When ScMg3Ag2 (P63/mmc) is calculated with r²SCAN, the resistivity × MFP, worst axis is 15.3 ×10⁻¹⁶ Ω m².
When CaYMgAg (P4mm) is calculated with r²SCAN, the resistivity × MFP, worst axis is 20.9 ×10⁻¹⁶ Ω m².
We ran r2SCAN+rVV10 on Na2InPuTe4 (P2/m) and found that its resistivity × MFP, worst axis is 957 ×10⁻¹⁶ Ω m².
When Y4AuGa3 (Pmm2) is calculated with r²SCAN, the resistivity × MFP, worst axis is 63.0 ×10⁻¹⁶ Ω m².
We ran r²SCAN on Ag6ZnGa2 (C2/m) and found that its resistivity × MFP, worst axis is 15.0 ×10⁻¹⁶ Ω m².
When VCuGaAl (Pmmm) is calculated with r²SCAN, the resistivity × MFP, worst axis is 19.2 ×10⁻¹⁶ Ω m².
When Fe3Ni2 (Immm) is calculated with r²SCAN, the resistivity × MFP, worst axis is 10.8 ×10⁻¹⁶ Ω m² and the current spin polarization is 80 %.
When LiMg3Rh2 (P-3m1) is calculated with r²SCAN, the resistivity × MFP, worst axis is 17.7 ×10⁻¹⁶ Ω m².
We ran r²SCAN on Ta4Nb2Si3C3 (C2/c) and found that its resistivity × MFP, worst axis is 19.3 ×10⁻¹⁶ Ω m².
We ran r²SCAN on Mg2Pd3P2 (C2/m) and found that its resistivity × MFP, worst axis is 26.8 ×10⁻¹⁶ Ω m².
When ZrTiBi (I4/mmm) is calculated with r²SCAN, the resistivity × MFP, worst axis is 59.8 ×10⁻¹⁶ Ω m².
We ran r2SCAN+rVV10 on Ba2CuAs3 (Fmmm) and found that its resistivity × MFP, worst axis is 100 ×10⁻¹⁶ Ω m².
When Ca2Zn4GeSi3 (P-4m2) is calculated with r²SCAN, the resistivity × MFP, worst axis is 124 ×10⁻¹⁶ Ω m².
We ran r²SCAN on BaSc4S6 (Cmcm) and found that its resistivity × MFP, worst axis is 102 ×10⁻¹⁶ Ω m².
We ran r²SCAN on Ni4ZnAl5 (P4/mmm) and found that its resistivity × MFP, worst axis is 13.3 ×10⁻¹⁶ Ω m².
When Nb5W4Mn (P4/mmm) is calculated with r²SCAN, the resistivity × MFP, worst axis is 13.6 ×10⁻¹⁶ Ω m² and the current spin polarization is -16 %.
When AcOsAl4Si2 (P4/mmm) is calculated with r²SCAN, the resistivity × MFP, worst axis is 34.0 ×10⁻¹⁶ Ω m².
When CaScIrO6 (P-31c) is calculated with r²SCAN, the resistivity × MFP, worst axis is 70.2 ×10⁻¹⁶ Ω m² and the current spin polarization is 100 %.
We ran r2SCAN+rVV10 on AuNb2Se4 (P3m1) and found that its resistivity × MFP, worst axis is 53.7 ×10⁻¹⁶ Ω m².
When Cr3Mn (P4/mmm) is calculated with r²SCAN, the resistivity × MFP, worst axis is 22.1 ×10⁻¹⁶ Ω m² and the current spin polarization is 73 %.
We ran r²SCAN on Ca2CrNi3P4 (P-4m2) and found that its resistivity × MFP, worst axis is 49.1 ×10⁻¹⁶ Ω m² and its current spin polarization is 11 %.
We ran r²SCAN on TaCrP (P4/nmm) and found that its resistivity × MFP, worst axis is 28.1 ×10⁻¹⁶ Ω m².
We ran r²SCAN on ScHf2NbN4 (P2/m) and found that its resistivity × MFP, worst axis is 14.0 ×10⁻¹⁶ Ω m².
We ran r²SCAN on Sc2MnFeGe2 (Ibam) and found that its resistivity × MFP, worst axis is 87.7 ×10⁻¹⁶ Ω m².